DFT results

| formula | symmetry | system | measured | functional | remark | result |
|---|---|---|---|---|---|---|
| FeIrF6 | R-3 | - | - | r2SCAN+U | - | V/N 12.3 Å³/atom |
| Li₃OF | R3̄m, #166 | - | - | r2SCAN | - | net magnetic moment μ 0.00 μB/atom |
| TlAcS₄ | P4/nbm, #125 | - | - | HSE06 | - | computed bandgap 2.26 eV |
| NbVCl₆ | P3̄1m, #162 | - | - | r2SCAN+U+rVV10 | - | V/N 24.5 Å³/atom |
| SrAl₂Ge₂ | I4/mmm, #139 | - | - | r2SCAN | - | net magnetic moment μ 0.00 μB/atom |
| CrAs2O7 | P-1 | element: Li | - | r2SCAN+U | - | average binding energy of interstitial Li 4.56 eV/atom; average Li intercalation voltage 4.56 V; volumetric swelling on lithium uptake 3.4 %; number of Li atoms inserted per formula unit 1; decomposition energy after filling with lithium (negative if stable) 17 meV/atom |
| LiY2AlSi2 | P-62m | - | - | r2SCAN | - | maximum local magnetic moment 0.10 μB; saturation magnetic polarisation J_s 0.07 T; abs((N_↑ − N_↓)/(N_↑ + N_↓)) at E_F 15 %; energy of the lowest non-ferromagnetic order relative to the ferromagnetic state 12 meV per magnetic atom |
| LaRuI | P3̄m1, #164 | - | - | vdW-DF-cx | - | ΔH_f -0.74 eV/atom |
| Li₂HfN₂ | P3̄m1, #164 | - | - | HSE06 | - | computed minimum direct energy gap 3.88 eV; density ρ 7.43 g cm⁻³; E_compound − E_competing phases -113 meV/atom |
| Ta4Te | P4/nmm | - | - | PBE | - | net magnetic moment μ 0.00 μB/atom |
| Ca₃MgSn₂ | I4̄2d, #122 | - | - | HSE06 | - | computed minimum direct energy gap 1.10 eV |
| IrPSe | Pmn2₁, #31 | - | - | r2SCAN | - | shear modulus 106 GPa; Young's modulus (Y) 265 GPa |
| GdNiZn | Pnma, #62 | - | - | PBE | - | compression modulus 82 GPa |
| Cs₂LiMnO₄ | Pmn2₁, #31 | - | - | r2SCAN+U | - | V/N 18.1 Å³/atom |
| Sr₂NbO₃N | P2₁, #4 | - | - | r2SCANh | - | V/N 14.8 Å³/atom |
| Nb₂CrAu₂ | I4/mmm, #139 | - | - | r2SCAN | - | density ρ 12.77 g cm⁻³; cohesive energy 4.67 eV/atom; DOS(E_F) 0.57 per eV per atom |
| CaBe₂Ge₂ | P4/nmm, #129 | - | density 4.21 g/cm³ (CaBe2Ge2 type, X-ray diffraction) | r2SCAN | - | density ρ 4.26 g cm⁻³; E_compound − E_competing phases 28 meV/atom; cohesive energy 3.80 eV/atom; DOS(E_F) 0.14 per eV per atom |
| KBiFe₂O₅ | P2/c, #13 | - | - | r2SCAN+U | - | density ρ 5.39 g cm⁻³; E_compound − E_competing phases -14 meV/atom |
| LiPt₄Zn₃ | Pmmm, #47 | - | - | r2SCAN | - | density ρ 14.71 g cm⁻³; cohesive energy 4.21 eV/atom; DOS(E_F) 0.24 per eV per atom |
| Sm₃Fe₄ThO₁₂ | R3, #146 | - | - | HSE06 | 4f moments left out | saturation magnetic polarisation J_s 0.05 T |
| SrLaFeTiO₆ | F4̄3m, #216 | - | - | r2SCAN+U | - | maximum local magnetic moment 3.97 μB; saturation magnetic polarisation J_s 0.00 T; energy of the lowest non-ferromagnetic order relative to the ferromagnetic state -22 meV per magnetic atom |
| ZnNiF₆ | R3̄, #148 | - | - | r2SCAN+U | - | ΔH_f -1.96 eV/atom |
| Ca2MnAlO5 | Ima2 | - | - | a test of r2SCAN+U's magnetic order (no splitting calculated) | - | average altermagnetic splitting ⟨ΔE⟩ from HSE06 0.000 eV |
| HgBO₂ | P1̄, #2 | - | - | r2SCAN+rVV10 | - | chain binding energy 316 meV/Å |